Q: What does DFT (LDA) give for Ti2PtSe6 (space group C2/m) (at 6 GPa)?
A: The electronic density of states near the Fermi level (within about 0.2 eV) is 0.286 states/eV per atom.

Task: estimate the N12 result for C9H4Cl3IO (space group P-1) (at 1.5 GPa) (remark: doubtful).
Answer: electron effective mass 2.46 m0

Measurements on unstrained FeB (Pnma) find a band gap of 0 eV (a metal, no gap).
Q: What does DFT (LDA) give for orthorhombic iron monoboride (space group No. 63) (under uniaxial strain of +0.5% in the [010] direction)?
A: The calculated energy gap is 0.0 eV.

Task: estimate the BEEF-vdW result for C8H2Cl4O4 (space group C2/m) (at 3 GPa).
Answer: harmonic average of the effective mass of holes over crystal directions 3.849 m0

Q: What does SG4 give for Ba3Ti2O7 (space group Imm2) (-3% biaxial strain in the (010) plane, other dimensions held)?
A: The E_strain is 27.02 meV/atom and the mean biaxial stress (tension positive) is -11.25 GPa.

Q: What does MS-PBEl give for orthorhombic hafnia (space group No. 60) (under uniaxial strain of +0.75% in the [001] direction)?
A: The electron effective mass is 0.99 m0.

Task: estimate the HSE03 result for tetragonal AlGeMn2 (space group No. 123).
Answer: electronic density of states near the Fermi level (within about 0.2 eV) 0.503 states/eV per atom, spin polarisation in the vicinity of the Fermi level -56.22 % and largest local magnetic moment (spin contribution) 3.205 μ_B

Q: What does DFT-r2SCAN give for rhombohedral BrF2Rb (space group No. 166) (remark: without LO-TO splitting)?
A: The highest optical phonon frequency at Γ is 455 cm^-1.

Task: estimate the DFT-r2SCAN result for rhombohedral BiCl6Ga (space group No. 148).
Answer: elastic constant C33 60.37 GPa, elastic constant C44 27.50 GPa, Poisson's ratio νH in the Hill approximation 0.238, longitudinal sound velocity vl (polycrystalline) 3.662 km/s, shear sound speed (polycrystalline) 2.148 km/s and Debye temperature from elastic wave velocities 242.4 K

Q: What does LC-ωPBE give for orthorhombic silicon monosulfide (space group No. 74)?
A: The calculated energy gap is 5.6 eV.

Task: estimate the revM11 result for Cs2Cu2ZrTe4 (space group C222) (-2.25% biaxial strain in the (001) plane).
Answer: calculated energy gap 6.2 eV

Task: estimate the DFT-PBEsol result for RbMgCrCl6 (space group P312) (spins ferromagnetic).
Answer: volume 28 A^3/atom

Q: What does HISS give for orthorhombic Ni4TaV (space group No. 59)?
A: The calculated energy gap is 0.0 eV.

Task: estimate the PBEsol+DMFT result for L12 Ni3Pt (space group No. 221).
Answer: largest long-lived d-shell local moment in the paramagnetic state 0.308 μ_B, maximum equal-time d-shell moment 1.053 μ_B and ratio of the quasiparticle effective mass to the band mass 1.955

Task: estimate the r2SCAN+rVV10 result for UCoGa5 (space group P4/mmm).
Answer: formation energy -0.3 eV per atom

Q: What does TPSS give for orthorhombic Ge2HfO8Si (space group No. 59) (remark: doubtful: it includes the strain energy of another functional's geometry)?
A: The formation energy is -2.3 eV per atom.

Task: estimate the DFT-PBEsol result for orthorhombic CrFe2Si3 (space group No. 65).
Answer: total magnetic moment per atom 0.7 μB per atom

Task: estimate the DFT-PBEsol result for monoclinic Pt5Yb (space group No. 8) (ε_biax = -2% in the (001) plane).
Answer: volume 17 A^3/atom

Q: What does DFT-PBEsol give for Co2PdSi2 (space group P3m1)?
A: The volume is 13 A^3/atom.

Q: What does rev-vdW-DF2 give for trigonal Mo3Se7TeTi (space group No. 156)?
A: The volume is 21 A^3/atom.

Task: estimate the PET-OMat-S (machine-learned potential) result for rhombohedral Bi3FeMnO14Sb3 (space group No. 166) (remark: not the ground state; without LO-TO splitting).
Answer: highest optical phonon frequency at Γ 726 cm^-1

Measurements on unstrained CdS (P63mc) find an electron mass of 0.2 m_e (0 K).
Q: What does rSCAN give for greenockite (cadmium sulphide) (ε_biax = -2% in the (10-10) plane)?
A: The electron effective mass is 0.15 m0.

Task: estimate the PBEsol+DMFT result for orthorhombic Co6Fe5Ga (space group No. 65).
Answer: largest long-lived d-shell local moment in the paramagnetic state 2.429 μ_B and maximum equal-time d-shell moment 2.684 μ_B

Task: estimate the DFT-r2SCAN result for rhombohedral FeK2O6Se2 (space group No. 166) (remark: doubtful).
Answer: harmonic average of the effective mass of holes over crystal directions 7.447 m0

Q: What does SCAN+rVV10 give for Ti2Fe2Ir2SnAl (space group P-4m2) (-3% uniaxial strain along [110])?
A: The electronic density of states near the Fermi level (within about 0.2 eV) is 0.215 states/eV per atom, the spin polarisation in the vicinity of the Fermi level is 90.18 % and the largest local magnetic moment (spin contribution) is 0.884 μ_B.

Task: estimate the DFT-PBEsol result for tetragonal Fe5NiPd3Pt (space group No. 99) (-1.5% biaxial strain parallel to (100), zero out-of-plane strain).
Answer: total magnetic moment per atom 1.6 μB per atom

Task: estimate the DFT-r2SCAN result for tetragonal Ag3Mn (space group No. 139) (remark: not the ground state).
Answer: volume 17 A^3/atom

Task: estimate the DFT-PBEsol result for Hf3PtCu2Zn3 (space group P-62m).
Answer: mass per unit volume 12.24 g/cm^3, average distance from each atom to its closest neighbor 2.589 Å, lattice constant a 6.831 Å, c-axis lattice parameter 3.538 Å and mean distance between the platinum site and the 9 closest atoms 2.629 Å

Task: estimate the DFT-PBEsol result for monoclinic F8Ga2Zr (space group No. 12).
Answer: harmonic average of the effective mass of holes over crystal directions 1.525 m0

Q: What does DFT-HSE06 give for monoclinic AgAu2CsSe2 (space group No. 12) (C2/m-type order, 33% pairs of dissimilar atoms)?
A: The calculated energy gap is 2.8 eV.

Task: estimate the DFT-r2SCAN result for Hf2FePtSb2 (space group I-42d) (+2.4% biaxial strain in the (001) plane, other dimensions held) (remark: doubtful).
Answer: electron effective mass 2.84 m0

Task: estimate the HSE06+D3 result for tetragonal carbon disulfide (space group No. 136).
Answer: calculated Eg (direct) 4.053 eV